| crystal | symmetry | case | functional | remark | result | lab value |
|---|---|---|---|---|---|---|
| Al1 Ga3 P4 | I$\bar{4}$2m | at 600 K | r2SCAN | - | phonon thermal conductivity 24 W m-1 K-1; isotopically pure lattice thermal conductivity 24 W m-1 K-1; lattice thermal conductivity including grain-boundary scattering (100 nm grains) 7.7 W m-1 K-1; phononic thermal diffusivity 12 mm²/s; ρc_v 1.96 MJ/(m³ K); anharmonic phonon linewidth as a percentage of phonon frequency (weighted by heat capacity) 1.4 | - |
| Be3 Cd4 O12 Se1 Si3 | P$\bar{4}$3n | - | r2SCAN | - | rms atomic displacement of cadmium per Cartesian direction at 0 K 0.040 Å; rms atomic displacement of beryllium per Cartesian direction at 0 K 0.058 Å; rms atomic displacement of silicon per Cartesian direction at 0 K 0.041 Å; rms atomic displacement of oxygen per Cartesian direction at 0 K 0.057 Å; rms atomic displacement of selenium per Cartesian direction at 0 K 0.042 Å | - |
| Lu4 O12 Zr3 | P1 | at 600 K | r2SCAN | - | κ$_L$ along a in a single 100 nm grain 1.7 W m-1 K-1; single-grain lattice thermal conductivity κ$_l$ (b axis, 100 nm grain) 1.6 W m-1 K-1; lattice thermal conductivity along the c axis within a single 100 nm grain 1.5 W m-1 K-1 | - |
| La3NiInS7 | P63 | at 600 K | r2SCAN | - | phonon thermal conductivity along the a axis 0.63 W m-1 K-1; lattice thermal conductivity along [010] 0.63 W m-1 K-1; lattice part of the thermal conductivity along c 0.96 W m-1 K-1 | - |
| tin monosulfide | Cmcm | electrons | r2SCAN + spin-orbit coupling | The undoped crystal's own electrons and holes change the coefficient by 10 μV/K or more up to 10¹⁸ per cm³ at 900 K, and the second set's often at heavier doping and lower temperature too. Those values hang on the gap, and on giving electrons and holes the same relaxation time. r2SCAN usually makes a gap too narrow. HSE06 gives these bands a gap of 1.31 eV | thermoelectric power (TEP) at 600 K with doping of 1e+18 per cubic centimetre -548 μV K⁻¹; thermoelectric power (TEP) at 600 K with doping of 1e+19 per cubic centimetre -352 μV K⁻¹; thermoelectric power (TEP) at 600 K with doping of 1e+20 per cubic centimetre -167 μV K⁻¹; thermoelectric power (TEP) at 600 K with doping of 1e+21 per cubic centimetre -58 μV K⁻¹ | - |
| Cu2 Mn1 S4 Si1 | Pmn2$_1$ | - | r2SCAN | - | formation energy relative to the convex hull 0.0 meV atom⁻¹; atomization energy per atom 4.15 eV per atom; D$_{calc}$ 3.82 g/cm3 | density = 3.74 g/cm³ (orthorhombic, calculated from X-ray cell) |
| Ba2SnS3F2 | Pnma | at 300 K | r2SCAN | - | cubic anharmonicity of the forces at classical thermal amplitudes as a percentage of the harmonic term 21; 100 × τ$_{4ph}$⁻¹/τ$_{total}$⁻¹ for heat-carrying modes 6; wave-like tunneling share of κ$_L$ in percent 7 | - |
| Ga2 S1 Se1 Te1 | Cc | - | r2SCAN+rVV10 and r2SCAN | signs depend on the cell's orientation | piezoelectric charge coefficient d31 0.8 pC/N; piezoelectric charge coefficient d32 -4.9 pC/N; piezoelectric charge coefficient d33 4.1 pC/N; piezoelectric charge coefficient d35 0.8 pC/N | - |
| C15 LaNi2 | Fd-3m | - | r2SCAN | - | dν/dP of the highest-wavenumber mode 6.3 cm-1/GPa; Grüneisen constant of the highest-frequency vibration 3.21; lowest mode Grüneisen constant from 50 cm-1 upwards 0.7; B$_0$ 109 GPa | - |
| neodymium monotelluride | Fm$\bar{3}$m | - | r2SCAN+rVV10 | - | nearest-neighbour bond length d(Nd–Te) 3.16 Å | - |
| Mg2 Mo1 Nb1 O6 | R3 | at 300 K | r2SCAN+U | - | cutoff frequency for 50% of the phonon heat transport in 100 nm grains 101 cm-1; cutoff frequency for 90% of the phonon heat transport in 100 nm grains 213 cm-1 | - |
| Al2 O14 P4 Sr1 | P$\bar{1}$ | - | r2SCAN | - | theoretical E$_g$^dir 6.16 eV | - |
| HgGeSe | Pmn21 | - | r2SCAN+rVV10 and r2SCAN | - | band center of the strongest IR absorption 158 cm-1; IR intensity of the most intense mode 268 km/mol; IR intensity summed over all modes 595 km/mol; highest LO frequency of the IR-active modes 236 cm-1 | - |
| Mo2GaC MAX phase | P63/mmc | - | r2SCAN | - | centroid of the Mo-projected phonon DOS 186 cm-1; centroid of the Ga-projected phonon DOS 152 cm-1; centroid of the C-projected phonon DOS 563 cm-1 | - |
| D019 Fe$_3$Sn | P6$_3$/mmc | at 300 K | r2SCAN | metallic, and in good metals electrons carry most of the heat; the lattice part leaves out scattering by electrons, so may be too high | electronic contribution to the thermal conductivity (WF law, PBEsol, 300 K) 35 W m-1 K-1; phonon thermal conductivity 2.4 W m-1 K-1; isotopically pure lattice thermal conductivity 2.4 W m-1 K-1; lattice thermal conductivity including grain-boundary scattering (100 nm grains) 1.9 W m-1 K-1; phononic thermal diffusivity 0.86 mm²/s; ρc_v 2.75 MJ/(m³ K); anharmonic phonon linewidth as a percentage of phonon frequency (weighted by heat capacity) 4.7 | - |
| O11 Tb2 Te4 | C2/c | - | r2SCAN | - | constant-volume specific heat (Cv, 298 K) 0.333 J g⁻¹ K⁻¹ | - |
| SrPtRuO6 | P312 | at 300 K | r2SCAN | - | median v$_g$ of heat-carrying phonons along the direction of lowest κ 1.5 km s⁻¹; median heat-carrier lifetime in the least thermally conductive direction 13 ps | - |
| C7H7CaNO6 | C2/c, #15 | positive charge carriers (holes) | r2SCAN + spin-orbit coupling | The holes are so heavy that they may hop rather than move in bands, which the calculation assumes | peak relaxation-time-normalized power factor at 300 K 7.8 ×10¹⁰ W/(m K² s); peak relaxation-time-normalized power factor at 600 K 7.1 ×10¹⁰ W/(m K² s); peak relaxation-time-normalized power factor at 900 K 6.6 ×10¹⁰ W/(m K² s) | - |
| CuScHfS4 | Imma | electrons | HSE06 + spin-orbit coupling | - | thermoelectric power (TEP) at 600 K with doping of 1e+18 per cubic centimetre -433 μV K⁻¹; thermoelectric power (TEP) at 600 K with doping of 1e+19 per cubic centimetre -242 μV K⁻¹; thermoelectric power (TEP) at 600 K with doping of 1e+20 per cubic centimetre -95 μV K⁻¹ | - |
| F4 Fe1 Mg1 | Cmmm | - | r2SCAN+U and HSE06 | - | static relative permittivity 6 | - |
| dolomite calcium magnesium carbonate | - | at 300 K | r2SCAN | - | cutoff frequency for 50% of the phonon heat transport in 100 nm grains 112 cm-1; cutoff frequency for 90% of the phonon heat transport in 100 nm grains 235 cm-1 | - |
| Br4 Mn1 Rb2 | I4/mmm | - | r2SCAN+U+rVV10 | - | nearest-neighbour bond length d(Mn–Br) 2.65 Å; nearest-neighbour bond length d(Rb–Br) 3.37 Å | - |
| Pt1 S1 Se1 | P3m1 | - | r2SCAN+rVV10 and r2SCAN | signs depend on the cell's orientation | piezoelectric charge coefficient d15 -11.2 pC/N; piezoelectric charge coefficient d22 1.9 pC/N; piezoelectric charge coefficient d31 2.3 pC/N; piezoelectric charge coefficient d33 -24.4 pC/N | - |
| La3 O7 Ta1 | Cmmm | - | r2SCAN | - | spin-orbit-corrected cohesive energy E$_{coh}$ 7.16 eV per atom | - |